Calculated properties

Ag deposited on GaP(001) by r2SCAN with HSE06 band edges (remark: this method failed a lab check: a barrier's change between two contacts on one III–V crystal; this method failed a lab check: a barrier's change between two nitrides or other such compounds on Si or Ge) => electron barrier 1.43 eV, hole barrier 0.808 eV; vs observed: Ag on GaP: Schottky barrier for electrons 1.2 eV (300 K, n-type; average where reported values spread)
FeNi3(110)/ZnWO4(110) interface by r2SCAN+rVV10 with HSE06 band edges (remark: this method failed a lab check: a barrier's change between two metals on one substrate) => electron barrier 0.535 eV, hole barrier 3.81 eV
CoAl(110) on top of LiCl(110) by r2SCAN+rVV10 with HSE06 band edges => electron barrier 3.60 eV
P-3m1 Ta2C(10-10) on Fm-3m LaP(100) by r2SCAN+rVV10 with HSE06 band edges (remark: this method failed a lab check: a barrier's change between two metals on one substrate) => electron barrier -0.459 eV, hole barrier 0.533 eV
YB4(001)/Ca2V2O7(101) interface by r2SCAN+rVV10 with HSE06 band edges (remark: this method failed a lab check: a barrier's change between two metals on one substrate) => electron barrier 0.622 eV, hole barrier 3.89 eV
V(110) on top of MgF2(100) by r2SCAN+rVV10 with HSE06 band edges => electron barrier 2.56 eV
Rh(001) on MgGa2O4(001) (spinel structure) by r2SCAN+rVV10 with HSE06 band edges => electron barrier 2.05 eV
Ta(110) contact to 1L α-In2Se3 (octahedral In down) by r2SCAN+rVV10 with HSE06 band edges (remark: the sheet didn't stay whole; this method failed a lab check: a barrier's change between two contacts, against spectra) => electron barrier 0.562 eV, hole barrier 0.976 eV
Tm deposited on InGaP2(110) by r2SCAN with HSE06 band edges (remark: this method failed a lab check: a barrier's change between two contacts on one III–V crystal; this method failed a lab check: a barrier's change between two nitrides or other such compounds on Si or Ge; 4f levels left out) => electron barrier 0.718 eV, hole barrier 1.02 eV
Nb2Se(001)/ferroelectric orthorhombic HfO2(110) interface by r2SCAN+rVV10 with HSE06 band edges (remark: this method failed a lab check: a barrier's change between two metals on one substrate) => electron barrier 2.11 eV, hole barrier 3.93 eV
P-6m2 MoP(10-10) on Pmn21 Cu2MgSiS4(110) by r2SCAN+rVV10 with HSE06 band edges (remark: this method failed a lab check: a barrier's change between two metals on one substrate) => electron barrier 1.95 eV, hole barrier 1.16 eV
NbSi2(10-10)/CaBr2(110) interface by r2SCAN+rVV10 with HSE06 band edges (remark: this method failed a lab check: a barrier's change between two metals on one substrate) => electron barrier 1.96 eV, hole barrier 3.93 eV